Calculated properties

r2SCAN+rVV10 run on La8GeAs5 in I-4, tetragonal finished: principal EFG component V_zz at the Ge site = 2.70 ×10²¹ V/m², electric field gradient asymmetry η at the germanium nucleus = 0.00, Ge quadrupolar coupling magnitude = 12.8 MHz, Ge NQR frequency ν_NQR (highest line) = 2.14 MHz
DFT-r2SCAN run on Hf2Pd3Cu in P4mm, tetragonal finished: R(450 nm) = 42 %, R(550 nm) = 37 %, R(633 nm) = 32 %, R(650 nm) = 32 %